Simulation summary

compound; symmetry; case; functional; remark; result
Ti-Cu-Rh-Pt compound Ti₆CuRhPt₄; Pmmm, No. 47; -; r2SCAN; -; "density 11.40 g/cm^3; average nearest-neighbor distance 2.722 Å"
Pt2NiAl3; P-4m2; at 4 GPa; r2SCAN; -; atomic volume 16 Å^3/atom
cesium potassium sulfide (CsKS); Pnma, No. 62; -; MS-PBEl; -; average electron effective mass 0.33 m₀
Hf3Mn2Pd; P4/mmm; -; BEEF-vdW; doubtful: the average over energy may be far from the value at the Fermi level itself, and can even change the other way; density of states within about 0.2 eV of the Fermi energy 0.482 states/eV per atom
Hf2 S7 Se3 Zr3; P3m1, No. 156; -; PET-OMAD-S+D3(BJ) (machine-learned potential); -; frequency of the lowest Γ-point optical mode (negative values denote imaginary frequencies) 19.48 cm⁻¹
K2BaIrO4; I-4m2; -; r2SCAN; -; formation energy -1.8 eV atom⁻¹
Ge1 Sc1 Si1; Cmcm, No. 63; -; r2SCAN+rVV10; -; formation energy -0.5 eV atom⁻¹
Hf2 S2 Se1 Te1; P2₁/m, No. 11; -; PBEsol; -; formation energy -1.3 eV atom⁻¹
TiCoNiAl; P4222; -; PET-OMat-S (machine-learned potential); -; atomic volume 13 Å^3/atom
PVO4; Cmcm; -; HSE06; -; calculated band gap 2.5 eV
thallium hexafluoroantimonate; R3̄m, No. 166; started as C2/m; r2SCAN; -; atomic volume 16 Å^3/atom
yttrium cobalt gallium sulfide (Y₃CoGaS₇); P6₃, No. 173; -; SevenNet-0 (machine-learned potential); without LO-TO splitting; ω_max(Γ) 362 cm⁻¹
hcp Fe; P63/mmc; -; WC; -; "density of states within about 0.2 eV of the Fermi energy 1.167 states/eV per atom; mean magnitude of the group velocity on the Fermi surface 3.714 10⁵ m/s"
copper zirconium oxide (Cu₂ZrO₃); P2₁/m, No. 11; -; HSE06+D3(BJ); -; calculated direct band gap 2.977 eV
strontium calcium gallium arsenide (Sr₂CaGa₂As₄); C2/m, No. 12; -2.4% biaxial strain in the (001) plane; r2SCAN; -; "longest Ca–neighbour distance in the first coordination sphere 3.290 Å; strain perpendicular to the (001) plane 1.393 %"
tin hafnium bromide (SnHfBr₆); C2/m, No. 12; -; HSE06+D3; -; "calculated direct band gap 3.109 eV; G_VRH 8.02 GPa; VRH Young's modulus 20.26 GPa; VRH Poisson's ratio 0.263"